DFT results

[DFT (PBEsol)] NdVO4 (neodymium orthovanadate) in I4_1/amd (remark: the highest polar mode's): zone-centre transverse optical phonon frequency = 806 cm-1
[r2SCAN+D4] rock salt rubidium fluoride: zone-centre transverse optical phonon frequency = 160 cm-1 [experimental value: zone-centre TO phonon 163 cm⁻¹ (NaCl structure, 80 K, inelastic neutron scattering)]
[PBE+D3] Li3NiCoMnO6 in C2 (remark: the highest polar mode's): zone-centre transverse optical phonon frequency = 579 cm-1
[r2SCAN+rVV10] chalcopyrite AGS (remark: the highest polar mode's): zone-centre transverse optical phonon frequency = 367 cm-1
[PBE+D3] calcite-type iron(III) borate (remark: D3 may have made this false; the highest polar mode's): zone-centre transverse optical phonon frequency = 1159 cm-1
[AM05] cubic aluminium arsenide: zone-centre transverse optical phonon frequency = 351 cm-1 [experimental value: zone-centre TO phonon 361 cm⁻¹]
[AM05] zinc blende indium monophosphide in F-43m: zone-centre transverse optical phonon frequency = 294 cm-1 [experimental value: zone-centre TO phonon 9.11 THz (cubic)]
[PBE0] CdSiP2 in I-42d (remark: the highest polar mode's): zone-centre transverse optical phonon frequency = 492 cm-1
[DFT (r2SCAN)] rock salt potassium bromide: zone-centre transverse optical phonon frequency = 116 cm-1 [experimental value: zone-centre TO phonon 110 cm⁻¹ (Raman scattering)]
[OFR2] cubic diamond (carbon): zone-centre transverse optical phonon frequency = 1298 cm-1, zone-centre longitudinal optic mode frequency = 1298 cm-1 [experimental value: zone-centre TO phonon 1330 cm⁻¹ (diamond, table mostly at 300 K), zone-centre LO phonon 1335 cm⁻¹ (diamond)]
[r2SCAN+rVV10] WOCl4 in I4 (remark: the highest polar mode's): zone-centre transverse optical phonon frequency = 834 cm-1
[vdW-DF2] B1 strontium monosulfide: zone-centre transverse optical phonon frequency = 173 cm-1 [experimental value: zone-centre TO phonon 194 cm⁻¹ (NaCl type)]
[PET-OMat, harmonic, on a structure that the potential relaxed and DFT didn't] rock salt baria: zone-centre transverse optical phonon frequency = 95.8 cm-1 [experimental value: zone-centre TO phonon 146 cm⁻¹]
[revPBE+D3] 3R-copper indium oxide (remark: the highest polar mode's): zone-centre transverse optical phonon frequency = 598 cm-1
[r2SCAN+D3] rock salt magnesium monoxide: zone-centre transverse optical phonon frequency = 413 cm-1 [experimental value: zone-centre TO phonon 401 cm⁻¹ (295 K, from oscillator fit to reflectance, infrared reflectance)]
[HSEsol] CrBr3 in R-3 (remark: the highest polar mode's): zone-centre transverse optical phonon frequency = 320 cm-1
[r2SCAN+D3] rock-salt RbCl in Fm-3m: zone-centre transverse optical phonon frequency = 124 cm-1 [experimental value: zone-centre TO phonon 118 cm⁻¹ (single crystal, far-infrared absorption)]
[DFT (PBEsol)] diamond-cubic germanium: zone-centre transverse optical phonon frequency = 285 cm-1, zone-centre longitudinal optic mode frequency = 285 cm-1 [experimental value: zone-centre TO phonon 300 cm⁻¹ (diamond, degenerate with LO), zone-centre LO phonon 300.6 cm⁻¹ (diamond, 300 K)]
[PBE0] HoPO4 in I41/amd (remark: the highest polar mode's): zone-centre transverse optical phonon frequency = 1077 cm-1
[DFT (PBEsol)] GdFeO3 (gadolinium ferrite) in Pnma (remark: the highest polar mode's): zone-centre transverse optical phonon frequency = 514 cm-1
[r2SCAN+D4] 1T-zirconium(IV) selenide (remark: the highest polar mode's): zone-centre transverse optical phonon frequency = 251 cm-1
[HSE06+D3] rock salt ytterbium(II) sulfide in Fm-3m: zone-centre transverse optical phonon frequency = 209 cm-1 [experimental value: zone-centre TO phonon 203 cm⁻¹ (77 K, IR)]
[revPBE] perovskite potassium trifluorocuprate(II) in I4/mcm (remark: the highest polar mode's): zone-centre transverse optical phonon frequency = 464 cm-1
[DFT (r2SCAN)] rock salt lead monotelluride in Fm-3m (remark: too near zero to be told from an imaginary frequency): zone-centre transverse optical phonon frequency = 18.1 cm-1 [experimental value: zone-centre TO phonon 31 cm⁻¹ (NaCl structure)]